Cd on Ga's site next to a vacancy of N in wurtzite GaN (P63mc) (charge 0) was studied in r2SCAN (remark: such values missed their lab check, which had only other elements), where its Ga 2p ΔBE (initial state, defective minus perfect crystal, 2-atom average at 2.3 Å from the defect center) equals 0.67 eV, its initial-state Ga 2p core-level binding energy shift relative to the pristine crystal for an atom 2.4 Å from the defect center equals 0.72 eV and its initial-state Ga 2p core-level binding energy shift relative to the pristine crystal for an atom 3.1 Å from the defect center equals -0.14 eV.

The (Zn$_{Ga}$–As$_{Ga}$) defect complex in zinc-blende gallium(III) arsenide (F$\bar{4}$3m, #216) (charge +1) was studied in r2SCAN (remark: such values missed their lab check, which had only other elements; one k-point can split like atoms by about 0.3 eV), where its Ga 2p ΔBE (initial state, defective minus perfect crystal, 4-atom average at 3.5 Å from the defect center) equals 0.26 eV, its gallium 2p initial-state chemical shift in binding energy, referenced to the perfect lattice and averaged over the 2 atoms in the lower-valued of 2 distinct sets lying 5.3 Å from the centre of the defect equals 0.02 eV, its initial-state Ga 2p core-level binding energy shift relative to the pristine crystal, averaged over 3 atoms at 5.3 Å from the defect center (higher value of 2 inequivalent site types at that distance) equals 0.36 eV and its initial-state Ga 2p core-level binding energy shift relative to the pristine crystal for an atom 6.0 Å from the defect center equals 0.05 eV.

Se$_{O}$ in monoclinic gallia (charge +2, on the O site with 3 Ga at 1.84 to 1.94 Å) was studied in r2SCAN (remark: such values missed their lab check, which had only other elements), where its initial-state Ga 2p core-level binding energy shift relative to the pristine crystal for an atom 4.4 Å from the defect center equals 1.06 eV.